{"compound": "clean β-Ga2O3(010)", "system": "reaction GaCl3* + CO(g) → GaCl3(CO)* at a top Ga atom (originally bonded to 3 O), 1.37 nm² cell", "method": "rev-vdW-DF2//r2SCAN+rVV10", "remark": "not checked against measurements; a state may be metastable; the surface is metastable, as it has a lower form", "ΔE_uptake of the ligand [eV]": 0.68}
{"compound": "TS(MoO2Br2 + HI → MoO(OH)Br2I, gas-phase addition)", "system": "singlet path", "method": "ωB97X-D3(BJ)", "H-I distance (breaking bond) [angstrom]": 1.91, "bond order (Mayer) of the H–I bond undergoing cleavage": 0.49, "bond-forming Mo···I distance [angstrom]": 3.16, "Mayer bond order of the forming Mo-I bond": 0.52, "bond-forming H···O distance [angstrom]": 1.21, "Mayer bond order of the forming H-O bond": 0.43}
{"compound": "gas-phase dissociative electron attachment e⁻ + W(NtBu) → W⁻ + NtBu", "method": "ωB97M-V//ωB97X-D3(BJ)", "remark": "not checked against measurements", "thermodynamic threshold (T = 0 K) [eV]": 4.30}
{"compound": "gas-phase ligand-exchange intermediate (reactants In(CH3)3 + AlI3, products In(CH3)2I + Al(CH3)I2)", "system": "singlet, with both the old and the new bonds, off the path", "method": "r2SCAN-D4//ωB97X-D3(BJ)", "remark": "not checked against measurements", "H(298 K) − ΣH(free reactants, 298 K) [kJ/mol]": -121.1}
{"compound": "β-Si3N4(0001) (NH2: 6.0 nm⁻², NH: 6.0 nm⁻²)", "system": "etch step (*N)2(*NH)GeF + H2O(g) → (*N)2GeF(OH)···*NH2 (H2O adding across the Ge-N back bond (to *NH); Ge in place of the reacting Si atom), 1.50 nm² cell", "method": "HSE06-D3(BJ)//r2SCAN+rVV10 with a ωB97M-V cluster correction", "remark": "not checked against measurements", "E_ads of the reactant (negative if bound) [eV]": -0.45, "product energy relative to the separated reactants [eV]": 0.27}
{"compound": "O at the asymmetric 22° grain boundary (10 -9 -1 7)/(5 -11 6 7) in hcp Ru", "system": "lowest arrangement found, 1.69 solute atoms per nm²", "method": "RPBE", "remark": "not checked against measurements; the solute changed the boundary's structure", "E_seg relative to the most stable site in bulk Ru, averaged per solute atom (negative if bound) [eV]": -2.41}
{"compound": "adsorbate-free Mo (110) facet", "system": "C atom (bonded to H and 2 C; one of 2 alike) of intact adsorbed MgCp2, coverage 0.89 per nm²", "method": "r2SCAN on r2SCAN+rVV10 geometries", "remark": "partly dissociated, with a bond stretched by over 18%", "net Bader charge of the carbon atom in the ground state [e]": -0.03, "Q_Bader of C (final state, incl. core-hole charge) [e]": -1.24, "number of electrons gained by the adsorbate on core-hole formation from Bader analysis, which overestimates the charge transfer": 0.77}
{"compound": "hydrolytic cleavage of the silicon–nitrogen bond of the SiCN model compound Si(CH3)(OH)2-NHSiH3 facilitated by aqueous H3PO4", "system": "3 further explicit waters, etchant at 1 mol/L, associative path", "method": "ωB97M-V/C-PCM//B3LYP-D4", "remark": "this method missed its lab check; ωB97M-V's Si-N barriers are far below those from measured etch rates", "largest free energy barrier at 25 °C measured from the reactants or any preceding minimum [kJ/mol]": 48.7, "per-bond log10 TST rate (rate in s⁻¹) for 1 M etchant at T = 25 °C": 4.3}
{"compound": "slab model of the orthorhombic Pbcn ZrO2 (011) surface (free-standing, 8 cation layers)", "system": "indexed on a 5.0 × 5.6 × 5.2 Å cell, bare", "method": "r2SCAN on r2SCAN+rVV10 geometries", "remark": "not checked against measurements", "energy of the parent bulk crystal relative to the bulk monoclinic (P21/c) phase [meV per cation]": 125.9}
{"compound": "amorphous InGaZnO_x (In/Ga/Zn molar ratio 4/1/1)", "system": "O atom (bonded to 4 In; 3.56 Å from the defect) at an O vacancy (charge 0; the missing O was bonded to 2 In and 1 Ga; nearest metals In at 1.6 Å, In at 1.8 Å, Ga at 2.8 Å, In at 3.2 Å and In at 3.9 Å)", "method": "r2SCAN", "remark": "not checked against measurements; a learned potential made the glass; includes a lasting rearrangement of the glass; with the core hole its sign may differ", "initial-state O 1s core-level binding energy shift relative to the O average in the defect-free film [eV]": 0.57, "initial-state ΔBE(O 1s) vs. the same atom without the defect [eV]": -0.11}
{"compound": "N vacancy near the interface of a Si3N4 layer on the polar faces of GaN", "system": "1.2 Å into the amorphous Si3N4 from interface 1, the Ga face, (0001), of GaN against Si3N4, at a site bonded to 1 Ga + 2 Si", "method": "HSE06", "remark": "one site in one model; this method missed its lab check", "defect effective U parameter centered on charge state +2 [eV]": -0.60, "defect effective U parameter centered on charge state +1 [eV]": 2.15, "defect effective U parameter centered on charge state 0 [eV]": 0.18}
{"compound": "ZnInGaO4", "space_group": "R3m", "system": "Zr on Zn's site, ordered model, charge +2, no free-carrier scattering, 1e20 defects/cm³, averaged over directions", "method": "HSE06 (partly with r2SCAN force constants) + T-matrix and Boltzmann transport", "remark": "the same calculation in r2SCAN missed its lab check on dopants that give free carriers; the real, disordered material conducts heat much less well", "lattice thermal conductivity at 300 K with defect scattering from the mass difference only [W/mK]": 24.6}